RPBE run on Mo at the coincidence interface of Rh(111) with bcc Ta(110), solute coverage 1 atom per 0.75 nm², 6:5 coincidence cell, 19.5° rotation, Ta strained -0.4% and -2.4% (remark: the same calculation in r2SCAN missed its lab check; an idealized interface, with no sites tried inside the Ta; the conductor would break within itself first) finished: Rice-Wang embrittlement energy per solute atom, signed negative for embrittlers and positive for cohesion enhancers, solute ending up on the Rh fracture surface = -0.45 eV
PBEsol run on CoSi2(111) (Si-terminated)/WC-type TaN(0001) (N-terminated) CSL interface with Mg in place of Co, A = 0.86 nm² per solute, coincidence lattice of 7:12 surface meshes, azimuthal rotation 10.9°, TaN strained by -2.2% and -2.2% (remark: the same calculation in r2SCAN missed its lab check; an idealized interface, with no sites tried inside the TaN; may depend strongly on the coverage; a lower structure may exist; the clean interface may be only metastable; the conductor would break within itself first; the fracture surfaces are metastable) finished: Rice-Wang change in cleavage work per impurity atom (negative when embrittling), impurity left on the CoSi2 side of the cleaved interface = 0.51 eV
RPBE run on cobalt segregated at the Ir(111)∥TiN(001) coincidence interface, A = 1.02 nm² per solute, coincidence lattice of 16:11 surface meshes, azimuthal rotation 4.3°, TiN strained by 3.6% and 0.3% (remark: the same calculation in r2SCAN missed its lab check; an idealized interface, with no sites tried inside the TiN) finished: Rice-Wang change in cleavage work per impurity atom (negative when embrittling), impurity left on the TiN side of the cleaved interface = 2.61 eV
PBEsol run on Ta at the Σ9 (111)/(-1-15)[1-10] asymmetric tilt grain boundary in fcc Cu, one solute atom per 1.00 nm² (remark: only its sign in r2SCAN was checked against measurements) finished: Rice-Wang embrittlement energy per solute atom, signed negative for embrittlers and positive for cohesion enhancers, solute not redistributed after cleavage = 0.93 eV
RPBE run on Ni in hcp Ru at the symmetric tilt grain boundary with boundary plane (11-23) and rotation axis [1-100], solute coverage of one atom per 0.83 nm² (remark: only its sign in r2SCAN was checked against measurements) finished: Rice-Wang embrittlement energy per solute atom, signed negative for embrittlers and positive for cohesion enhancers, solute not redistributed after cleavage = -0.42 eV
RPBE run on Sc at the coincidence interface of Cu(111) with β-Si3N4(0001), one solute atom per 0.50 nm², matched at 9:1 surface cells, rotated by 0°, Si3N4 strained by -0.3% and -0.3% (remark: the same calculation in r2SCAN missed its lab check; an idealized interface, with no sites tried inside the Si3N4; the conductor would break within itself first; the fracture surfaces are metastable; includes a transfer of charge that parted faces wouldn't have) finished: Rice-Wang change in cleavage work per impurity atom (negative when embrittling), impurity left on the Si3N4 side of the cleaved interface = -0.55 eV
r2SCAN run on interstitial C at the coincidence interface of Si-terminated NiSi2(111) with O-terminated α-quartz SiO2(0001), A = 0.88 nm² per solute, coincidence lattice of 7:4 surface meshes, azimuthal rotation 19.1°, SiO2 strained by 2.4% and 2.4% (remark: this method missed its lab check; an idealized interface, with no sites tried inside the SiO2; the partner has distorted; the conductor would break within itself first; the bare oxygen-rich face may have a lower form) finished: Rice-Wang change in cleavage work per impurity atom (negative when embrittling), impurity left on the NiSi2 side of the cleaved interface = -0.18 eV, ΔW_sep (solute on the NiSi2 fracture surface) = -0.03 J/m^2
RPBE run on B at the Cu(111)/TiN(111) coincidence interface with Ti-terminated TiN, A = 0.66 nm² per solute, coincidence lattice of 4:3 surface meshes, azimuthal rotation 30°, TiN strained by -2.4% and -2.4% (remark: the same calculation in r2SCAN missed its lab check; an idealized interface, with no sites tried inside the TiN; the conductor would break within itself first) finished: Rice-Wang embrittlement energy per solute atom, signed negative for embrittlers and positive for cohesion enhancers, solute ending up on the Cu fracture surface = 1.03 eV